DFT results

With DFT-r2SCAN, we obtain for RaEu2F8 (space group No. 12) an average QTAIM atomic volume of Ra of 26.4 Å³, an average QTAIM atomic volume of Eu of 14.2 Å³ and an average QTAIM atomic volume of F of 14.0 Å³.
With r²SCAN+U, we obtain for RbIn2UBr6 (space group No. 146) an average QTAIM atomic volume of Rb of 29.1 Å³, an average QTAIM atomic volume of In of 34.0 Å³, an average QTAIM atomic volume of U of 23.4 Å³ and an average QTAIM atomic volume of Br of 43.6 Å³.
Calculations on MnPd12Sb3 (space group No. 123) with DFT-r2SCAN yield an average QTAIM atomic volume of Mn of 11.3 Å³, an average QTAIM atomic volume of Pd of 16.0 Å³ and an average QTAIM atomic volume of Sb of 17.0 Å³.
Calculations on MnNi6Rh (space group No. 123) with DFT-r2SCAN yield an average QTAIM atomic volume of Mn of 10.2 Å³, an average QTAIM atomic volume of Ni of 11.1 Å³ and an average QTAIM atomic volume of Rh of 14.4 Å³.
With DFT-r2SCAN, we obtain for Ti5Si2Te (space group I4/mcm) an average QTAIM atomic volume of Ti of 12.2 Å³, an average QTAIM atomic volume of Si of 20.5 Å³ and an average QTAIM atomic volume of Te of 28.5 Å³.
Calculations on LiBe2AlSe4 (space group No. 121) with DFT-r2SCAN yield an average QTAIM atomic volume of Li of 3.4 Å³, an average QTAIM atomic volume of Be of 2.5 Å³, an average QTAIM atomic volume of Al of 6.2 Å³ and an average QTAIM atomic volume of Se of 35.9 Å³.
Calculations on Zr5Zn3 (space group No. 65) with DFT-r2SCAN yield an average QTAIM atomic volume of Zr of 18.6 Å³ and an average QTAIM atomic volume of Zn of 21.3 Å³.
Calculations on Tl3CeU2Te6 (space group No. 12) with r²SCAN+rVV10 yield an average QTAIM atomic volume of Tl of 32.6 Å³, an average QTAIM atomic volume of Ce of 23.1 Å³, an average QTAIM atomic volume of U of 24.6 Å³ and an average QTAIM atomic volume of Te of 43.9 Å³.
Calculations on Ba2CaAmO6 (space group No. 14) with DFT-r2SCAN yield an average QTAIM atomic volume of Ba of 23.8 Å³, an average QTAIM atomic volume of Ca of 11.2 Å³, an average QTAIM atomic volume of Am of 13.3 Å³ and an average QTAIM atomic volume of O of 14.7 Å³.
Calculations on Sr2SnN (space group No. 63) with r²SCAN+rVV10 yield an average QTAIM atomic volume of Sr of 20.0 Å³, an average QTAIM atomic volume of Sn of 40.0 Å³ and an average QTAIM atomic volume of N of 20.8 Å³.
Calculations on RhIr2Pt (space group No. 160) with DFT-r2SCAN yield an average QTAIM atomic volume of Rh of 13.6 Å³, an average QTAIM atomic volume of Ir of 14.3 Å³ and an average QTAIM atomic volume of Pt of 15.2 Å³.
With r²SCAN+U, we obtain for Ba4Y2Cu5PdO14 (space group No. 47) an average QTAIM atomic volume of Ba of 22.1 Å³, an average QTAIM atomic volume of Y of 11.9 Å³, an average QTAIM atomic volume of Cu of 10.2 Å³, an average QTAIM atomic volume of Pd of 17.2 Å³ and an average QTAIM atomic volume of O of 12.3 Å³.
With r²SCAN+U, we obtain for BiFeO3 (space group C2/m) an average QTAIM atomic volume of Bi of 17.6 Å³, an average QTAIM atomic volume of Fe of 7.6 Å³ and an average QTAIM atomic volume of O of 12.1 Å³.
Calculations on Hf3CoIrCuAl3 (space group No. 174) with DFT-r2SCAN yield an average QTAIM atomic volume of Hf of 13.9 Å³, an average QTAIM atomic volume of Co of 19.7 Å³, an average QTAIM atomic volume of Ir of 28.4 Å³, an average QTAIM atomic volume of Cu of 23.5 Å³ and an average QTAIM atomic volume of Al of 10.6 Å³.
Calculations on Sr2CuGe2O7 (space group No. 113) with DFT-r2SCAN yield an average QTAIM atomic volume of Sr of 17.9 Å³, an average QTAIM atomic volume of Cu of 11.4 Å³, an average QTAIM atomic volume of Ge of 8.3 Å³ and an average QTAIM atomic volume of O of 16.4 Å³.
Calculations on FeSn3Te (space group No. 221) with r²SCAN+rVV10 yield an average QTAIM atomic volume of Fe of 14.2 Å³, an average QTAIM atomic volume of Sn of 23.4 Å³ and an average QTAIM atomic volume of Te of 37.0 Å³.
Calculations on Li4P2O7 (space group P-1) with DFT-r2SCAN yield an average QTAIM atomic volume of Li of 3.1 Å³, an average QTAIM atomic volume of P of 2.8 Å³ and an average QTAIM atomic volume of O of 17.6 Å³.
With r²SCAN+rVV10, we obtain for La7ZnCl12 (space group R-3) an average QTAIM atomic volume of La of 23.7 Å³, an average QTAIM atomic volume of Zn of 32.3 Å³ and an average QTAIM atomic volume of Cl of 32.7 Å³.
With DFT-r2SCAN, we obtain for Zr4AuInN2 (space group No. 187) an average QTAIM atomic volume of Zr of 14.2 Å³, an average QTAIM atomic volume of Au of 26.5 Å³, an average QTAIM atomic volume of In of 27.6 Å³ and an average QTAIM atomic volume of N of 12.6 Å³.
Calculations on CeNi5B2 (space group No. 71) with DFT-r2SCAN yield an average QTAIM atomic volume of Ce of 17.2 Å³, an average QTAIM atomic volume of Ni of 11.1 Å³ and an average QTAIM atomic volume of B of 8.4 Å³.
With DFT-r2SCAN, we obtain for Zr4NiSi4 (space group No. 12) an average QTAIM atomic volume of Zr of 14.9 Å³, an average QTAIM atomic volume of Ni of 15.2 Å³ and an average QTAIM atomic volume of Si of 18.9 Å³.
Calculations on Eu3Pt7B2 (space group No. 166) with DFT-r2SCAN yield an average QTAIM atomic volume of Eu of 17.7 Å³, an average QTAIM atomic volume of Pt of 19.8 Å³ and an average QTAIM atomic volume of B of 6.3 Å³.
Calculations on NiCr2S4 (space group No. 227) with DFT-r2SCAN yield an average QTAIM atomic volume of Ni of 12.8 Å³, an average QTAIM atomic volume of Cr of 9.4 Å³ and an average QTAIM atomic volume of S of 21.5 Å³.
With DFT-r2SCAN, we obtain for Pr3WO6Cl3 (space group No. 176) an average QTAIM atomic volume of Pr of 16.7 Å³, an average QTAIM atomic volume of W of 9.0 Å³, an average QTAIM atomic volume of O of 12.1 Å³ and an average QTAIM atomic volume of Cl of 24.5 Å³.